4H-silicon carbide, As_{Si}-O_{C} pair, 4H polytype, charge +2, spin 1/2, on the hexagonal site of C and the quasi-cubic site of Si, about Cs symmetry, nucleus: C with 4 Si at 1.86 to 1.90 Å, 4.62 Å from the atom with the most spin, mean of 2 alike by hybrid DFT (HSE06) → isotropic ¹³C hyperfine coupling a 12.7 MHz, axial ¹³C hyperfine coupling b (A∥ = a + 2b) 1.78 MHz, net spin on the atom (in its Voronoi cell) 0.018 electrons, net s spin on the atom (in its PAW sphere) 0.002 electrons, net p spin on the atom (in its PAW sphere) 0.009 electrons